{"compound": "amorphous In-Ga-Zn oxide (In:Ga:Zn = 3:2:1)", "system": "Ga atom (bonded to 5 O at 1.87 to 2.07 Å), defect-free, quenched sample 3", "method": "HSE06 on r2SCAN geometries", "remark": "such values missed their lab check; a learned potential made the glass", "C_Q (e²qQ/h) of ⁷¹Ga [MHz]": 19.4}
{"compound": "gaseous RhCp(CO)(NCMe)", "system": "name: (acetonitrile)(carbonyl)(cyclopentadienyl)rhodium", "method": "G0W0@ωB97X-D3(BJ)//ωB97X-D3(BJ)", "remark": "not checked against measurements", "binding energy of the occupied level numbered 7 from the HOMO, degenerate sets counted once [eV]": 12.7, "binding energy of the occupied level numbered 8 from the HOMO, degenerate sets counted once [eV]": 13.0, "binding energy of the occupied level numbered 9 from the HOMO, degenerate sets counted once [eV]": 13.2, "binding energy of the occupied level numbered 10 from the HOMO, degenerate sets counted once [eV]": 13.7, "binding energy of the occupied level numbered 11 from the HOMO, degenerate sets counted once [eV]": 14.5, "binding energy of the occupied level numbered 12 from the HOMO, degenerate sets counted once [eV]": 15.7}
{"compound": "dissociation of adsorbed Al(CH3)2Cl into adsorbed Al(CH3)2 and Cl on PF3-precovered Al/Co-terminated CoAl(110) (3.3 PF3/nm²)", "system": "0.91 nm² cell", "method": "harmonic transition-state theory on optB88-vdW//rev-vdW-DF2", "remark": "the same calculation in rev-vdW-DF2 missed its lab check on clean surfaces' barriers; an adsorbate has partly split; the saddle is mainly another motion than the bond's breaking; may be too fast, as any rise to the separated fragments isn't counted", "log10 of the forward rate constant in s⁻¹ at 200 °C": 11.2, "log10 of the forward rate constant in s⁻¹ at 300 °C": 11.4, "log10 of the forward rate constant in s⁻¹ at 400 °C": 11.5}
{"compound": "GeSe glass", "system": "reaction Ge-Ge + CH3OH → Ge-OCH3 + H-Ge of one molecule with one Ge-Ge bond, at one 2.47 Å bond picked as typical, with the attacked Ge bonded to 2 Se and 2 Ge, and the leaving Ge to 2 Se and 2 Ge at angles of 91°, 102° and 151° to the bond, with the molecule beside it, before it reacts", "method": "r2SCAN+rVV10", "remark": "a learned potential made the glass", "Ge(attacked)–Ge(leaving) distance [Å]": 2.47, "internuclear distance r between the attacked germanium and the oxygen of the attacking molecule [Å]": 6.00, "d(O_molecule–H_transferred) [Å]": 0.99, "leaving Ge–transferred H separation [Å]": 6.63}
{"compound": "amorphous InGaZnO_x (In/Ga/Zn molar ratio 1/2/1)", "system": "O atom (bonded to 2 In, 1 Ga and 1 Zn; to 1 In, 1 Ga and 1 Zn without the defect; 2.86 Å from the defect) at interstitial H (charge -1; as a hydroxyl; nearest metals Zn at 2.3 Å, Zn at 2.4 Å, Zn at 2.6 Å, Ga at 2.8 Å and Ga at 3.5 Å)", "method": "r2SCAN", "remark": "such values missed their lab check; a learned potential made the glass; metals trap two of the electrons, and in HSE06 such forms are almost never as stable as charge +1; includes a lasting rearrangement of the glass", "¹⁷O QCC (C_Q) [MHz]": 3.37, "asymmetry η_Q of the quadrupole coupling tensor": 0.34}
{"compound": "alpha-quartz SiO2", "system": "substitutional C on the Si site complexed with substitutional S on the O site, charge +1, spin 1/2, about C1 symmetry, nucleus: O with 2 Si at 1.61 Å, 2.88 Å from the atom with the most spin", "method": "DD-PBE0 on HSE06 geometries", "isotropic hyperfine interaction with the oxygen-17 nucleus [MHz]": -9.69, "anisotropic ¹⁷O hyperfine coupling constant b (A∥ = a + 2b) [MHz]": -4.50, "¹⁷O nuclear quadrupole coupling e²Qq/h [MHz]": -4.96, "net spin within the atom's Voronoi cell [electrons]": 0.026}
{"compound": "the gas-phase abstraction Co(Me-amd)2 + OH → Co(CH3NC(CH2)NCH3)(Me-amd) + H2O", "system": "Me-amd: N,N'-dimethylacetamidinate", "method": "transition-state theory with Eckart tunneling on r2SCAN-D4//ωB97X-D3(BJ)", "remark": "not checked against measurements; overstated, as the saddle lies below the reactants", "decadic logarithm of the reaction rate constant in cm³ per molecule per second at 100 °C in the high-pressure limit": -9.3, "decadic logarithm of the reaction rate constant in cm³ per molecule per second at 200 °C in the high-pressure limit": -9.2, "decadic logarithm of the reaction rate constant in cm³ per molecule per second at 300 °C in the high-pressure limit": -9.2, "decadic logarithm of the reaction rate constant in cm³ per molecule per second at 400 °C in the high-pressure limit": -9.2}
{"compound": "amorphous InGaZnO_x (In/Ga/Zn molar ratio 1/3/6)", "system": "Zn atom (bonded to 4 O; to 5 O without the defect; 2.43 Å from the defect) at an O vacancy (charge 0; the missing O was bonded to 3 In and 1 Zn; nearest metals In at 2.0 Å, Zn at 2.4 Å, In at 2.5 Å, In at 2.5 Å and In at 3.0 Å)", "method": "LAK on r2SCAN geometries", "remark": "such values missed their lab check; a learned potential made the glass; it may ionize in a larger cell", "⁶⁷Zn quadrupolar coupling constant C_Q [MHz]": 21.8}
{"compound": "amorphous In-Ga mixed oxide with a molar In-to-Ga ratio of 2:1", "system": "In atom (with a share of the trapped electrons; neighbours O at 2.15, 2.16, 2.21, 2.29 and 2.50 Å; nearest metal In at 3.01 Å; 2.0 Å from the defect) at an O vacancy (charge 0; the missing O was bonded to 3 In and 1 Ga; nearest metals In at 2.0 Å, In at 2.1 Å, In at 2.1 Å, Ga at 2.3 Å and Ga at 4.0 Å)", "method": "HSE06 ΔSCF on r2SCAN geometries", "remark": "not checked against measurements; a learned potential made the glass; it may ionize in a larger cell", "ΔBE(In 3d) relative to the In mean in the defect-free film [eV]": -0.87}
{"compound": "rearranged form of fluorinated wurtzite ZnO(10-10), with F", "system": "recoil ejection of ZnF from the surface, kick along the outward normal to the group ZnF as a whole with ligands that it shared with its neighbours, which has 3 Zn-F, 1 Zn-O and 1 F-Zn bonds to the surface and whose Zn lies 1.34 Å below the highest atom, 1.34 nm² cell at 0 K", "method": "r2SCAN", "remark": "not checked against measurements", "unrelaxed binding energy of ZnF (cost of removal as a neutral unit, all atoms fixed) [eV]": 7.90}
{"compound": "H–Ge(100)(2×1) with one Ge–H bond per dimer atom", "system": "surface Ge atom (bonded to 3 Ge, and to Sn of the adsorbate; level with the adsorbate-free surface's top heavy atom) beside the adsorbed product of the step Ge-H* + Sn(NMe2)4 → Ge-Sn(NMe2)3* + HNMe2, coverage 0.78 per nm²", "method": "r2SCAN on r2SCAN+rVV10 geometries", "remark": "the product may have lower forms", "ground-state Bader charge of Ge [e]": -0.11, "atoms-in-molecules (AIM) charge on Ge with the core vacancy present and its charge counted [e]": -0.44}
{"compound": "wet-etch step in which aqueous HF2⁻ breaks the Ti-O bond of the TiO2 cluster model Ti(OH)3-OTi(OH)3", "system": "2 further explicit waters, etchant at 1 mol/L, a path on which the metal first binds the new group", "method": "r2SCAN-D4/SMD//B3LYP-D4", "remark": "this method missed its lab check; includes the metal's uptake of water; the metal may hold too few waters; forms with a further bridge, which can be much lower, were left out", "relative Gibbs energy of the pre-reactive complex (25 °C, separated reactants as zero) [kJ/mol]": -9.9, "Gibbs free energy difference ΔG at 25 °C of transition state 1 (Ti-F formation accompanied by H transfer) with respect to the sum of the isolated reactants [kJ/mol]": 0.0, "Gibbs free energy of the first intermediate (bond intact, new non-water ligand on the metal) relative to the separated reactants at 25 °C [kJ/mol]": -38.0, "G(TS2) − ΣG(isolated reactants) for the Ti–F bond-forming step at 25 °C [kJ/mol]": -9.5, "Gibbs free energy of the second intermediate (bond intact, new non-water ligand on the metal) relative to the separated reactants at 25 °C [kJ/mol]": -49.5, "free energy of the third transition state (Ti-O bond breaking) with respect to the isolated reactants at 25 °C [kJ/mol]": -9.3}
{"compound": "Be-Hf co-doped wurtzite GaN with 16.7% Be and 16.7% Hf on the cation sites", "system": "stress-free, one quasi-random Ga32Be8Hf8N48 cell", "method": "HSE06 on r2SCAN+rVV10 geometries", "remark": "this method missed its lab check", "calculated band gap (counting any defect levels) [eV]": 3.3}
{"compound": "the product complex of the gas-phase protolysis InF2I + HI → InFI2 + HF", "system": "singlet", "method": "ωB97X-D3(BJ)", "r(In–F) of the scissile bond [Å]": 2.35, "In-F Mayer bond order (bond broken by the reaction)": 0.27, "r(H–I) of the scissile bond [Å]": 4.07, "H-I Mayer bond order (bond broken by the reaction)": 0.00, "In–I distance (bond formed in the reaction) [Å]": 2.58, "Mayer bond index of the In-I bond that the reaction creates": 1.13}
{"compound": "Ru(0001) with hcp-site O at one-quarter-monolayer coverage in a (2×2) arrangement", "system": "band of the skeletal bend at C bonded to three C, Pt and Ru (mixed with the rock of CH2 bonded to C and Ru; skeletal bend at CH bonded to two C and Pt; the 4th highest in wavenumber of 4 such; one mode per cell) at the reacting site after the step Pt(MeCp)Me3 → C9H15Pt* + H* (Pt(MeCp)Me3 dissociates at a C-H bond of the ring's methyl), 1.0 nm² cell", "method": "rev-vdW-DF2", "remark": "not checked against measurements; the product may have lower forms", "out-of-plane IR intensity per cell [km/mol]": 3.0}
{"compound": "amorphous HfO2 with fluorine, reconstructed", "system": "recoil ejection of F from the surface, kick along the outward normal to the F atom, which has 2 F-Hf bonds to the surface and lies 1.66 Å below the highest atom, 1.19 nm² cell at 0 K", "method": "r2SCAN", "remark": "a learned potential made the glass", "mean F–Hf anchoring bond length, pre-kick [Å]": 2.09, "q(F) of the kicked atom (Bader partitioning, before recoil) [e]": -0.73, "pre-recoil average Bader net charge of the hafnium atoms bonded to it [e]": 2.70}